DFT results

formula & space group & method & result \\
\hline
3R-niobium disulphide & - & r²SCAN+rVV10 & 1D u_rms(Nb) at 298 K 0.077 Å; 1D u_rms(S) at 298 K 0.084 Å \\
HgCd2Se2S & Cmc21 & r²SCAN+rVV10 & 1D u_rms(Hg) at 298 K 0.186 Å; 1D u_rms(Cd) at 298 K 0.154 Å; 1D u_rms(Se) at 298 K 0.137 Å; 1D u_rms(S) at 298 K 0.135 Å \\
Pr3AsS5Cl2 & Cc, no. 9 & r2SCAN & 1D u_rms(Pr) at 298 K 0.095 Å; 1D u_rms(As) at 298 K 0.096 Å; 1D u_rms(S) at 298 K 0.099 Å; 1D u_rms(Cl) at 298 K 0.135 Å \\
ZnMg2O3 & Cc, no. 9 & r2SCAN & 1D u_rms(Mg) at 298 K 0.077 Å; 1D u_rms(Zn) at 298 K 0.081 Å; 1D u_rms(O) at 298 K 0.079 Å \\
HgMg3Se4 & Pmn21, no. 31 & r²SCAN+rVV10 & 1D u_rms(Mg) at 298 K 0.131 Å; 1D u_rms(Hg) at 298 K 0.164 Å; 1D u_rms(Se) at 298 K 0.123 Å \\
ScNaP2S6 & Fdd2, no. 43 & r2SCAN & 1D u_rms(Na) at 298 K 0.181 Å; 1D u_rms(Sc) at 298 K 0.126 Å; 1D u_rms(P) at 298 K 0.120 Å; 1D u_rms(S) at 298 K 0.141 Å \\
CrCu2Te4 & I-42m, no. 121 & r²SCAN+rVV10 & 1D u_rms(Cu) at 298 K 0.133 Å; 1D u_rms(Cr) at 298 K 0.113 Å; 1D u_rms(Te) at 298 K 0.135 Å \\
MnLaBa2Se5 & Cmc21, no. 36 & r²SCAN+rVV10 & 1D u_rms(Ba) at 298 K 0.114 Å; 1D u_rms(La) at 298 K 0.108 Å; 1D u_rms(Mn) at 298 K 0.127 Å; 1D u_rms(Se) at 298 K 0.123 Å \\
Ti2La2O5Se2 & C2/m, no. 12 & r2SCAN & 1D u_rms(La) at 298 K 0.076 Å; 1D u_rms(Ti) at 298 K 0.076 Å; 1D u_rms(O) at 298 K 0.090 Å; 1D u_rms(Se) at 298 K 0.083 Å \\
In3CuP2Te2 & P-4m2, no. 115 & r²SCAN+rVV10 & 1D u_rms(Cu) at 298 K 0.135 Å; 1D u_rms(In) at 298 K 0.111 Å; 1D u_rms(P) at 298 K 0.104 Å; 1D u_rms(Te) at 298 K 0.109 Å \\
AlIn3Cu4Se8 & P1, no. 1 & r2SCAN & 1D u_rms(Cu) at 298 K 0.137 Å; 1D u_rms(In) at 298 K 0.111 Å; 1D u_rms(Al) at 298 K 0.101 Å; 1D u_rms(Se) at 298 K 0.103 Å \\
TlVO2(SO4)·3H2O & P21, no. 4 & r2SCAN & 1D u_rms(Tl) at 298 K 0.154 Å; 1D u_rms(V) at 298 K 0.101 Å; 1D u_rms(H) at 298 K 0.185 Å; 1D u_rms(S) at 298 K 0.100 Å; 1D u_rms(O) at 298 K 0.135 Å \\
potassium metaarsenate & P212121, no. 19 & r2SCAN & 1D u_rms(K) at 298 K 0.158 Å; 1D u_rms(As) at 298 K 0.118 Å; 1D u_rms(O) at 298 K 0.171 Å \\
IrCuCaO5 & P1, no. 1 & r2SCAN & 1D u_rms(Ca) at 298 K 0.094 Å; 1D u_rms(Cu) at 298 K 0.094 Å; 1D u_rms(Ir) at 298 K 0.065 Å; 1D u_rms(O) at 298 K 0.095 Å \\
Au2TeS & Cm, no. 8 & r²SCAN+rVV10 & 1D u_rms(Au) at 298 K 0.122 Å; 1D u_rms(Te) at 298 K 0.110 Å; 1D u_rms(S) at 298 K 0.113 Å \\
Al2BaGeS6 & P1, no. 1 & r2SCAN & 1D u_rms(Ba) at 298 K 0.151 Å; 1D u_rms(Al) at 298 K 0.100 Å; 1D u_rms(Ge) at 298 K 0.096 Å; 1D u_rms(S) at 298 K 0.109 Å \\
YAu2(SO4)4 & C2/m & r2SCAN & 1D u_rms(Y) at 298 K 0.085 Å; 1D u_rms(Au) at 298 K 0.089 Å; 1D u_rms(S) at 298 K 0.090 Å; 1D u_rms(O) at 298 K 0.116 Å \\
SnBe2GeAs4 & I-4, no. 82 & r2SCAN & 1D u_rms(Be) at 298 K 0.095 Å; 1D u_rms(Sn) at 298 K 0.083 Å; 1D u_rms(Ge) at 298 K 0.081 Å; 1D u_rms(As) at 298 K 0.081 Å \\
Zr3CN2 & Immm & r2SCAN & 1D u_rms(Zr) at 298 K 0.052 Å; 1D u_rms(C) at 298 K 0.059 Å; 1D u_rms(N) at 298 K 0.062 Å \\
MgPSeS2 & C2/m, no. 12 & r²SCAN+rVV10 & 1D u_rms(Mg) at 298 K 0.118 Å; 1D u_rms(P) at 298 K 0.093 Å; 1D u_rms(Se) at 298 K 0.105 Å; 1D u_rms(S) at 298 K 0.107 Å \\
KVO6S & P212121, no. 19 & r2SCAN & 1D u_rms(K) at 298 K 0.153 Å; 1D u_rms(V) at 298 K 0.105 Å; 1D u_rms(S) at 298 K 0.109 Å; 1D u_rms(O) at 298 K 0.135 Å \\
HgMgSe2 & P3m1, no. 156 & r²SCAN+rVV10 & 1D u_rms(Mg) at 298 K 0.145 Å; 1D u_rms(Hg) at 298 K 0.202 Å; 1D u_rms(Se) at 298 K 0.147 Å \\
BaMn2O9P2 & C2, no. 5 & r²SCAN+U & 1D u_rms(Ba) at 298 K 0.095 Å; 1D u_rms(Mn) at 298 K 0.084 Å; 1D u_rms(P) at 298 K 0.078 Å; 1D u_rms(O) at 298 K 0.102 Å \\
SrAg2GeSe2S2 & C2 & r2SCAN & 1D u_rms(Ag) at 298 K 0.174 Å; 1D u_rms(Sr) at 298 K 0.145 Å; 1D u_rms(Ge) at 298 K 0.104 Å; 1D u_rms(Se) at 298 K 0.118 Å; 1D u_rms(S) at 298 K 0.124 Å \\
trigonal selenium & - & r²SCAN+rVV10 & 1D u_rms(Se) at 298 K 0.143 Å \\
bismuth iodide & P-31m, no. 162 & r²SCAN+rVV10 & 1D u_rms(Bi) at 298 K 0.149 Å; 1D u_rms(I) at 298 K 0.166 Å \\
V3Ba2O9 & P21, no. 4 & r²SCAN+U & 1D u_rms(Ba) at 298 K 0.106 Å; 1D u_rms(V) at 298 K 0.082 Å; 1D u_rms(O) at 298 K 0.117 Å \\
Li3VO4·6H2O & R3, no. 146 & r2SCAN & 1D u_rms(Li) at 298 K 0.142 Å; 1D u_rms(V) at 298 K 0.106 Å; 1D u_rms(O) at 298 K 0.136 Å; 1D u_rms(H) at 298 K 0.170 Å \\
RuAsO4 & I41md, no. 109 & r2SCAN & 1D u_rms(Ru) at 298 K 0.046 Å; 1D u_rms(As) at 298 K 0.055 Å; 1D u_rms(O) at 298 K 0.069 Å \\
AuGeAs & C2 & r2SCAN & 1D u_rms(Au) at 298 K 0.083 Å; 1D u_rms(Ge) at 298 K 0.084 Å; 1D u_rms(As) at 298 K 0.082 Å \\
Ca4Ta6O19 & I23 & r2SCAN & 1D u_rms(Ca) at 298 K 0.122 Å; 1D u_rms(Ta) at 298 K 0.095 Å; 1D u_rms(O) at 298 K 0.098 Å \\
CrP2Se6 & R3 & r²SCAN+rVV10 & 1D u_rms(Cr) at 298 K 0.106 Å; 1D u_rms(P) at 298 K 0.105 Å; 1D u_rms(Se) at 298 K 0.121 Å \\